First-principles data

amorphous Si3N4 with 4.3 NH2 and 4.3 NH per nm², reaction N-H* + MoCl5 → N-MoCl4* + HCl at a full inhibitor layer of benzotriazole (bound by benzotriazole + NH2* → C6H4N3* + NH3; 3.4 per nm²), less one molecule per cell,, 1.16 nm² cell, gas at 10 Pa by transition-state theory on optB88-vdW//r2SCAN+rVV10 (remark: not checked against measurements; from a constrained structure, not a true saddle; its edge-sharing tetrahedra may be unusually reactive; one patch of a glass that a learned potential made; the products lie above the transition state; the slab has a lower form; with estimated vibrations) → Arrhenius parameter E_a for the rate constant from the adsorbed state at 400 °C 0.54 eV, log10 of the forward rate constant from the adsorbed state (s⁻¹) at 400 °C 9.2, log10 of the probability of reaction per gas-surface collision at 400 °C -0.2
model SiOCH: methylated a-SiO2, 2.8 Si-CH3 nm⁻², 1.4 OH nm⁻², reaction O-H* + Hf(NMe2)4 → O-Hf(NMe2)3* + HNMe2 (Hf(NMe2)4 = tetrakis(dimethylamido)hafnium) at a full inhibitor layer of acetic acid (bound by AcOH + OH* → C2H3O2* + H2O; 0.7 per nm²), 1.45 nm² supercell, gas pressure 10 Pa by transition-state theory on optB88-vdW//r2SCAN+rVV10 (remark: not checked against measurements; from a constrained structure, not a true saddle; one patch of a glass that a learned potential made; the slab may have a lower form; the top may be a constrained point on the way into the layer; with estimated vibrations) → Arrhenius parameter E_a for the rate constant from the adsorbed state at 250 °C 0.55 eV, log10 of the forward rate constant from the adsorbed state (s⁻¹) at 250 °C 4.6, log10(k_−1/s⁻¹) for the reverse step at 250 °C 0.3, log10 of the probability of reaction per gas-surface collision at 250 °C -5.1
bare (100) face of TiN, reaction SiMe2(tBu)(NMe2) → C8H20NSi* + H* (by C-H scission, on the surface's metal atoms; SiMe2(tBu)(NMe2) = (tert-butyl)(dimethylamino)dimethylsilane), 1.16 nm² supercell, gas pressure 10 Pa by transition-state theory on r2SCAN+rVV10 (remark: this method missed its lab check on sticking probabilities; with estimated vibrations) → Arrhenius parameter E_a for the rate constant from the adsorbed state at 250 °C 1.67 eV, log10 of the prefactor of the reaction from the adsorbed state in s⁻¹ at 250 °C 12.7, log10 of the forward rate constant from the adsorbed state (s⁻¹) at 250 °C -3.4, log10(k_−1/s⁻¹) for the reverse step at 250 °C 1.2, log10 of the probability of reaction per gas-surface collision at 250 °C -13.4
a-Al2O3 slab with 7.2 surface OH per nm², reaction Ru(tmm)(CO)3 → Ru(tmm)(CO)2* + CO (Ru(tmm)(CO)3 = tricarbonyl(trimethylenemethane)ruthenium) at a full inhibitor layer of (dimethylamino)trimethylsilane (bound by SiMe3(NMe2) + H* → SiC3H9* + C2H7N; 2.7 per nm²), less one molecule per cell,, 1.11 nm² supercell, gas pressure 10 Pa by transition-state theory on optB88-vdW//r2SCAN+rVV10 (remark: not checked against measurements; one patch of a glass that a learned potential made; the slab has a lower form; with estimated vibrations) → Arrhenius parameter E_a for the rate constant from the adsorbed state at 250 °C 1.68 eV, log10 of the forward rate constant from the adsorbed state (s⁻¹) at 250 °C -3.1, log10(k_−1/s⁻¹) for the reverse step at 250 °C 12.1, log10 of the probability of reaction per gas-surface collision at 250 °C -12.6
a-HfO2 slab with 6.7 surface OH per nm², reaction O-H* + Ru(C6H6)(chd) → O-Ru(C6H6)(chd·H)* (Ru(C6H6)(chd) = (benzene)(1,3-cyclohexadiene)ruthenium), 1.19 nm² supercell, gas pressure 10 Pa by transition-state theory on rev-vdW-DF2//r2SCAN+rVV10 (remark: this method missed its lab check on sticking probabilities; a lower path may exist; one patch of a glass that a learned potential made) → Arrhenius parameter E_a for the rate constant from the adsorbed state at 250 °C 1.17 eV, log10 of the forward rate constant from the adsorbed state (s⁻¹) at 250 °C 0.2, log10(k_−1/s⁻¹) for the reverse step at 250 °C 6.9, log10 of forward reaction events per site per second at 250 °C, disregarding the reverse reaction -4.7
pristine Cu(111), reaction Ru(tmm)(CO)3 → Ru(CO)3* + tmm* (Ru(tmm)(CO)3 = tricarbonyl(trimethylenemethane)ruthenium) at a full inhibitor layer of benzenethiol (bound by PhSH → C6H5S* + ½ H2; 5.4 per nm²), less one molecule per cell,, 1.48 nm² supercell, gas pressure 10 Pa by transition-state theory on rev-vdW-DF2//r2SCAN+rVV10 (remark: not checked against measurements; a lower path may exist; from a constrained structure, not a true saddle; includes a rearrangement of the surface; the inhibitors move aside, over an unknown barrier; the top may be a constrained point on the way into the layer; with estimated vibrations) → Arrhenius parameter E_a for the rate constant from the adsorbed state at 250 °C 4.32 eV, log10 of the forward rate constant from the adsorbed state (s⁻¹) at 250 °C -28.6, log10 of the probability of reaction per gas-surface collision at 250 °C -43.8
amorphous WO3 with an OH density of 4.1 nm⁻², as a model of native W oxide, reaction C2H3O2* + H2O → AcOH + OH* at a full inhibitor layer of acetic acid (bound by AcOH + OH* → C2H3O2* + H2O; 3.4 per nm²), 1.46 nm² supercell, gas pressure 10 Pa by transition-state theory on optB88-vdW//r2SCAN+rVV10 (remark: r2SCAN+rVV10 missed its lab check on layers' densities and losses; a higher saddle may lie on the way; one patch of a glass that a learned potential made; other bonds change too) → Arrhenius parameter E_a for the rate constant from the adsorbed state at 250 °C 1.73 eV, log10 of the forward rate constant from the adsorbed state (s⁻¹) at 250 °C -4.0, log10(k_−1/s⁻¹) for the reverse step at 250 °C -5.4
Mo(110), with half a layer of O in threefold hollows (2×1), reaction Ru(dmbd)(CO)3 → Ru(dmbd)(CO)2* + CO* (Ru(dmbd)(CO)3 = tricarbonyl(2,3-dimethylbutadiene)ruthenium), 1.12 nm² cell, gas at 10 Pa by transition-state theory on r2SCAN+rVV10 (remark: this method missed its lab check on sticking probabilities; includes a rearrangement of the surface) → Arrhenius parameter E_a for the rate constant from the adsorbed state at 250 °C 0.25 eV, log10 of the prefactor of the reaction from the adsorbed state in s⁻¹ at 250 °C 13.2, log10 of the forward rate constant from the adsorbed state (s⁻¹) at 250 °C 10.9, log10 of forward reaction events per site per second at 250 °C, disregarding the reverse reaction 4.1
pristine W(110), reaction [C2H3O2]* + HfCpCl3 → Cl* + [C2H3O2]Hf(C5H5)Cl2* (HfCpCl3 = trichloro(cyclopentadienyl)hafnium) at a full inhibitor layer of acetic acid (bound by AcOH → C2H3O2* + ½ H2; 7.4 per nm²), less one molecule per cell,, 1.48 nm² supercell, gas pressure 10 Pa by transition-state theory on r2SCAN+rVV10 (remark: not checked against measurements; an unconfirmed saddle; with estimated vibrations) → Arrhenius parameter E_a for the rate constant from the adsorbed state at 250 °C 2.19 eV, log10 of the prefactor of the reaction from the adsorbed state in s⁻¹ at 250 °C 12.2, log10 of the forward rate constant from the adsorbed state (s⁻¹) at 250 °C -8.8, log10 of forward reaction events per site per second at 250 °C, disregarding the reverse reaction -19.5
Cu2O(100) with 5.6 bridging OH per nm² (a model of copper's native oxide), reaction O-H* + WCl5 → O-WCl4* + HCl, 1.43 nm² cell, gas at 10 Pa by transition-state theory on rev-vdW-DF2//r2SCAN+rVV10 (remark: this method missed its lab check on sticking probabilities; a lower, reacted state exists; an electron probably moves on adsorption; includes a rearrangement of the surface; with estimated vibrations) → Arrhenius parameter E_a for the rate constant from the adsorbed state at 250 °C 0.27 eV, log10 of the forward rate constant from the adsorbed state (s⁻¹) at 250 °C 10.8
hydroxylated ZrO2(-111) in the monoclinic phase, with 4.5 bridging OH/nm², reaction O-H* + Ru(EtCp)2 → O-Ru(EtCp)* + EtCpH (Ru(EtCp)2 = bis(ethylcyclopentadienyl)ruthenium) at a full inhibitor layer of acetylacetone (enol) (bound by Hacac + OH* → C5H7O2* + H2O; 3.0 per nm²), 1.33 nm² supercell, gas pressure 10 Pa by transition-state theory on optB88-vdW//r2SCAN+rVV10 (remark: not checked against measurements; from a constrained structure, not a true saddle; with estimated vibrations) → Arrhenius parameter E_a for the rate constant from the adsorbed state at 250 °C 5.36 eV, log10 of the forward rate constant from the adsorbed state (s⁻¹) at 250 °C -39.1, log10 of the probability of reaction per gas-surface collision at 250 °C -50.0
pristine Pt(111), reaction MoO2Cl2 → MoO2Cl* + Cl* at a full inhibitor layer of 3-hexyne (bound by hexyne → C6H9* + ½ H2; 3.0 per nm²), less one molecule per cell,, 1.67 nm² supercell, gas pressure 10 Pa by transition-state theory on optB88-vdW//r2SCAN+rVV10 (remark: not checked against measurements; from a constrained structure, not a true saddle; with estimated vibrations) → Arrhenius parameter E_a for the rate constant from the adsorbed state at 400 °C 0.24 eV, log10 of the forward rate constant from the adsorbed state (s⁻¹) at 400 °C 11.4, log10(k_−1/s⁻¹) for the reverse step at 400 °C 11.4, log10 of forward reaction events per site per second at 400 °C, disregarding the reverse reaction 4.2